1. BaMgS2 in Pmmn: DFT (r2SCAN) hole effective mass (harmonic mean over directions) 0.632 m0, G_Hill 27.69 GPa, Young's modulus E in the Hill approximation 70.79 GPa, polycrystalline Poisson's ratio ν (Hill average) 0.278, polycrystalline longitudinal elastic wave velocity vl 4.946 km/s
2. YInPb2O7 in Imma: optB88-vdW hole effective mass (harmonic mean over directions) 0.992 m0
3. C₁₀H₁₄O₄Pt in P-1, at a pressure of 1.5 GPa: DFT (LDA) (remark: doubtful) hole effective mass (harmonic mean over directions) 1.587 m0
4. KAlTe₂ in P4₂/m, +3% equibiaxial strain in (001): DFT (r2SCAN) hole effective mass (harmonic mean over directions) 1.006 m0, E(ε) − E(0) 3.020 meV/atom, direction-averaged in-plane stress σip (positive for tension) 0.325 GPa
5. ordered W₀.₅Mo₀.₅S₀.₅Se₁.₅ in P2₁/m, at a pressure of 1.5 GPa: r²SCAN+D3(BJ) hole effective mass (harmonic mean over directions) 0.795 m0
6. TlC₄O₂F₂ in P-1, +0.75% axial strain in the [010] direction: DFT (PBEsol) (remark: doubtful) hole effective mass (harmonic mean over directions) 2.907 m0
7. Ba₅BiSbO₂ in Cm: DFT (r2SCAN) (remark: doubtful) hole effective mass (harmonic mean over directions) 1.410 m0
8. C22H8S6 in P-1, at 1 GPa: r²SCAN+D3(BJ) hole effective mass (harmonic mean over directions) 2.512 m0